Simulation summary

ordered Hf0.5Zr0.5GeO4 (space group I-4m2, no. 119) by r²SCAN -> single-crystal elastic constant C11 383 GPa, single-crystal elastic constant C12 83.1 GPa, single-crystal elastic constant C13 148 GPa, single-crystal elastic constant C33 454 GPa, single-crystal elastic constant C44 93.2 GPa, single-crystal elastic constant C66 41.5 GPa
AgCaInMg (space group F-43m, no. 216) by r²SCAN -> imaginary part of the interband dielectric function at 0.5 eV 9.3, imaginary part of the interband dielectric function at 0.75 eV 43, imaginary part of the interband dielectric function at 1 eV 51, imaginary part of the interband dielectric function at 1.25 eV 35, imaginary part of the interband dielectric function at 1.5 eV 24, imaginary part of the interband dielectric function at 2 eV 15
Ca3O6Ru (space group P2_1/c, no. 14) by r²SCAN -> avg. Bader charge (Ca) 1.59 e, avg. Bader charge (Ru) 2.27 e, avg. Bader charge (O) -1.17 e
ordered KI0.25Cl0.75 (space group Cmmm, no. 65) by r2SCAN+rVV10 -> V_zz at the I nucleus -2.70 ×10²¹ V/m², I-site field-gradient asymmetry parameter 0.93, abs(C_Q) for I 44.8 MHz, highest nuclear quadrupole resonance frequency of iodine 12.0 MHz
ClCs2Se2 (space group C2/m, no. 12) by r2SCAN+rVV10 -> imaginary part of the interband dielectric function at 3 eV 2.0, imaginary part of the interband dielectric function at 5 eV 3.2
MgO3S (space group P2_1/c, no. 14) by r²SCAN -> energy above the hull (EAH) 91 meV per atom, cohesive energy E_c 4.64 eV per atom, theoretical density 2.78 g/cm^3
F5KS (space group Cc, no. 9) by r²SCAN -> first-neighbor distance r(S–F) 1.59 Å, first-neighbor distance r(K–F) 2.69 Å
Ba3CrO5 (space group I4/mcm, no. 140) by r2SCAN+U shifted to the HSE06 gap -> long-wavelength refractive index 1.96, high-frequency relative permittivity 3.84, real refractive index (589 nm) 2.01, Δn (long-wavelength limit) 0.030, birefringence at 589 nm 0.043, V-number 26
r-BN by r2SCAN+rVV10 -> heat of formation -1.41 eV per atom [experimental value: formation enthalpy = -247.6 kJ/mol (r-BN (rhombohedral), 298 K, derived from measured w-BN to r-BN transformation enthalpy, transformation enthalpy calorimetry)]
AgBiS8Y4 (space group R3m, no. 160) by r2SCAN+rVV10 -> avg. Bader charge (Ag) 0.48 e, avg. Bader charge (Y) 2.04 e, avg. Bader charge (Bi) 1.38 e, avg. Bader charge (S) -1.25 e
NSb2Ti6 (space group P-3m1, no. 164) by r²SCAN -> N 2p orbital occupancy per atom 4.2, normalized first moment of the occupied N 2p projected density of states about E_F -5.42 eV
Li3NdSe6Tb2 (space group C2/m, no. 12) by r²SCAN -> atomic volume 23.9 Å³/atom
Rh8ScY3 (space group R3m, no. 160) by r²SCAN -> atomic volume 17.2 Å³/atom
Rh3Sn4Sr2 (space group Fmmm, no. 69) by r²SCAN -> heat of formation -0.57 eV per atom
AcAgMg2 (space group Cmcm, no. 63) by r²SCAN -> imaginary part of the interband dielectric function at 3 eV 8.5, imaginary part of the interband dielectric function at 5 eV 2.3
Ba2Au3InSn4 (space group P-4m2) by r²SCAN -> imaginary part of the interband dielectric function at 0.5 eV 63, imaginary part of the interband dielectric function at 0.75 eV 27, imaginary part of the interband dielectric function at 1 eV 20, imaginary part of the interband dielectric function at 1.25 eV 13, imaginary part of the interband dielectric function at 1.5 eV 16, imaginary part of the interband dielectric function at 2 eV 20
Co5LaSi3 (space group Cmcm, no. 63) by r²SCAN -> first-neighbor distance r(Co–Si) 2.23 Å, Co–Co nearest-neighbor distance 2.30 Å, first-neighbor distance r(La–Si) 3.12 Å
La2Cu4Ga3Ge (space group P-4m2) by r²SCAN -> modulus of elasticity in shear 41.6 GPa, tensile modulus 109 GPa, Poisson's ratio 0.31, theoretical density 7.39 g/cm^3, hydrostatic bulk modulus 94.4 GPa, universal anisotropy 0.41
Y4InSnN (space group Cmcm) by r²SCAN -> avg. Bader charge (Y) 1.62 e, avg. Bader charge (In) -2.24 e, avg. Bader charge (Sn) -2.22 e, avg. Bader charge (N) -2.02 e
Hf4Ir2Cu3 (space group P-3m1) by r²SCAN -> heat of formation -0.49 eV per atom
Ta2W2Ru (space group I4/mmm) by r²SCAN -> single-crystal elastic constant C11 406 GPa, single-crystal elastic constant C12 247 GPa, single-crystal elastic constant C13 192 GPa, single-crystal elastic constant C33 443 GPa, single-crystal elastic constant C44 114 GPa, single-crystal elastic constant C66 113 GPa
Ca4Sn5Ge2 (space group P2/m) by r²SCAN -> atomic volume 27.2 Å³/atom
Ag2F8Zr (space group P-3m1, no. 164) by r²SCAN -> V_zz at the Ag nucleus 25.0 ×10²¹ V/m², Ag-site field-gradient asymmetry parameter 0.00, V_zz at the Zr nucleus 10.1 ×10²¹ V/m², Zr-site field-gradient asymmetry parameter 0.00, abs(C_Q) for Zr 43.2 MHz, highest nuclear quadrupole resonance frequency of zirconium 13.0 MHz
CaPd2Y (space group Fm-3m, no. 225) by r²SCAN -> single-crystal elastic constant C11 124 GPa, single-crystal elastic constant C12 56.9 GPa, single-crystal elastic constant C44 28.9 GPa
AsInPd6 (space group P4/mmm, no. 123) by r²SCAN -> abs(C_Q) for As 6.91 MHz, highest nuclear quadrupole resonance frequency of arsenic 3.45 MHz
Y2NiRu3 (space group R-3m) by r²SCAN -> imaginary part of the interband dielectric function at 0.5 eV 68, imaginary part of the interband dielectric function at 0.75 eV 68, imaginary part of the interband dielectric function at 1 eV 66, imaginary part of the interband dielectric function at 1.25 eV 59, imaginary part of the interband dielectric function at 1.5 eV 59, imaginary part of the interband dielectric function at 2 eV 31
C12H9ClFNO3 (space group P-1, no. 2) by r2SCAN+rVV10 -> modulus of elasticity in shear 6.7 GPa, tensile modulus 17.4 GPa, Poisson's ratio 0.31, theoretical density 1.74 g/cm^3, hydrostatic bulk modulus 12.8 GPa, universal anisotropy 6.8
AgF2Tl (space group Amm2, no. 38) by r²SCAN -> heat of formation -1.50 eV per atom
CoH2SbU (space group P6_3/mmc, no. 194) by HSE06 -> calculated bandgap energy 0.00 eV
BiO4Zr (space group P-1, no. 2) by r²SCAN -> single-crystal elastic constant C44 32.4 GPa, single-crystal elastic constant C55 62.2 GPa, single-crystal elastic constant C66 55.1 GPa, single-crystal elastic constant C14 38.2 GPa, single-crystal elastic constant C15 2.6 GPa, single-crystal elastic constant C16 0.7 GPa
TaWB3 (space group Cmcm) by r²SCAN -> bulk modulus 334 GPa
CuNiPt (space group Imm2, no. 44) by r²SCAN -> heat of formation -0.08 eV per atom